compound & symmetry & system & functional & remark & metastable (3−/4−) CTL above the VBM [eV] \\
\hline
monoclinic HfO2 & P21/c & defect pair of a tin atom occupying a hafnium lattice site and a strontium atom occupying a hafnium lattice site (Sn(Hf)–Sr(Hf)) & DFT-r2SCAN & some electrons of Sn_Hf–Sr_Hf(-4) may be the host's own & 3.88 \\